Calculated properties

orthorhombic Zr₆IrCu₅ [Cmmm, No. 65], 193Ir Mössbauer effect; r²SCAN; ΔE_Q(Ir) 0.30 mm/s; main component V_zz of the EFG tensor at Ir 1.94 ×10²¹ V/m²; (V_xx − V_yy)/V_zz at the Ir site 0.00
tetragonal Rh₂IrAl₃ [P4/mmm, No. 123], 193Ir Mössbauer effect; r²SCAN; ΔE_Q(Ir) -0.18 mm/s; main component V_zz of the EFG tensor at Ir -1.14 ×10²¹ V/m²; (V_xx − V_yy)/V_zz at the Ir site 0.00
tetragonal Nb₂Ir₂InBi [I4̄2d, No. 122], 193Ir Mössbauer effect; r²SCAN; ΔE_Q(Ir) -2.09 mm/s; main component V_zz of the EFG tensor at Ir -12.0 ×10²¹ V/m²; (V_xx − V_yy)/V_zz at the Ir site 0.90
Ca4IrSn8 [Pmm2], 193Ir Mössbauer spectrum; r²SCAN; ΔE_Q(Ir) -1.17 mm/s; main component V_zz of the EFG tensor at Ir -7.56 ×10²¹ V/m²; (V_xx − V_yy)/V_zz at the Ir site 0.17
VCoNiIr [Pmmm], 193Ir Mössbauer spectrum; r²SCAN; ΔE_Q(Ir) -1.30 mm/s; main component V_zz of the EFG tensor at Ir -8.40 ×10²¹ V/m²; (V_xx − V_yy)/V_zz at the Ir site 0.09
monoclinic IrPtBi₆ [C2/m, No. 12], 193Ir Mössbauer effect; r2SCAN+rVV10; ΔE_Q(Ir) -0.20 mm/s; main component V_zz of the EFG tensor at Ir -1.12 ×10²¹ V/m²; (V_xx − V_yy)/V_zz at the Ir site 0.94
orthorhombic La₂IrZn₅ [Cmcm, No. 63], 193Ir Mössbauer effect; r²SCAN; ΔE_Q(Ir) 4.53 mm/s; main component V_zz of the EFG tensor at Ir 29.4 ×10²¹ V/m²; (V_xx − V_yy)/V_zz at the Ir site 0.05
orthorhombic CuGeIrS₄ [Imma, No. 74], 193Ir Mössbauer effect; r²SCAN; ΔE_Q(Ir) -1.43 mm/s; main component V_zz of the EFG tensor at Ir -8.37 ×10²¹ V/m²; (V_xx − V_yy)/V_zz at the Ir site 0.84